## initially bare α-quartz SiO2(0001), closed by siloxane bridges, after adsorbing 4.9 HF per nm², 1.44 nm² cell
r²SCAN+rVV10 results
remark: a rebuilt layer, which a real surface needn't reach; from a provisional projection
bond-averaged ICOHP before surface treatment for the retained back bonds to silicon of a raised surface oxygen atom binding 1 added H: -9.01 eV
avg. intact O-Si back-bond ICOHP (after modification, lifted surface O bonded to 1 added H): -9.54 eV